Calculated properties

- Mg₄ZnGa in P4/mmm: SevenNet-0 (machine-learned potential) bulk elastic modulus 42 GPa
- Co4GaAl3 in Pmmm: LDA+SOC theoretical band gap 0.00 eV
- Cd₂Zn₃S₄Se in Imm2: r2SCAN lattice parameter a 3.954 Å, length of lattice vector b 3.972 Å, c-axis lattice parameter 28.49 Å, crystal density 4.664 g/cm3, mean nearest-neighbour distance 2.400 Å
- SrCaLi in P4/nmm: HSE06 lowest zone-centre optic mode frequency (negative when imaginary) 62.09 cm^-1
- ZrPd2Ag in I4/mmm: PBEsol average volume per atom 16.3 Å³ per atom
- TiNbRu₆ in P4/mmm: r2SCAN lattice parameter a 3.853 Å, c-axis lattice parameter 7.681 Å, crystal density 10.88 g/cm3, mean nearest-neighbour distance 2.707 Å
- TiMoPtNi in Pmmm: TM average volume per atom 13.9 Å³ per atom
- Ba₂ScO₃F in P4/nmm: HSEsol theoretical lowest direct band-gap energy E_dir 5.180 eV